NH2/NH-terminated a-Si3N4 (4.3 NH2 nm⁻², 4.3 NH nm⁻²), F atom (in C4F5; bonded to C; F-C 1.37 Å; one of 3 alike) of reacted hexafluorobutadiene (split into C4F5 (on N) and F (on Si)), surface coverage 0.86 nm⁻² / HSE06 ΔSCF on r2SCAN+rVV10 geometries (remark: its lab check passed, but had no case like this; one small patch, and a learned potential made the glass; the surface is metastable, as it has a lower form; other products may be lower; less sure, as electrons probably drifted into a level that the hole pulls down) / F 1s binding energy (referenced to the vacuum level of the adsorbate-free surface, calibrated to one measured line): 691.02 eV